Computed values

V3Al in Pm-3n, -0.75% uniaxial strain along [110] / DFT (r2SCAN) / atomic volume: 13.7 Å³/atom
ScSbO4 in #13 / DFT (r2SCAN) / atomic volume: 11.7 Å³/atom
In4NAs2Bi in #160 / DFT (LDA) / atomic volume: 26.2 Å³/atom
TaNb2SiC4 in P3m1, at 4.5 GPa / hybrid DFT (HSE06) / atomic volume: 12.8 Å³/atom
SrZrV2O8 in #164 / DFT (r2SCAN) / atomic volume: 15.7 Å³/atom
CdSiP2 in #122 / N12 / atomic volume: 20.5 Å³/atom
YTlSSe in P-6m2, -1.2% uniaxial strain along [0001] / LC-ωPBE / atomic volume: 27.2 Å³/atom
TiClI3 in P63mc, at 1.5 GPa / r2SCAN+D3(BJ) / atomic volume: 36.3 Å³/atom